Simulation summary

HSE06 gives Na substituting for As in cubic silver arsenate (Ag₃AsO₄) (space group P4̄3n, no. 218) (1 in every 4 substituted) a substitution energy of 8.62 eV.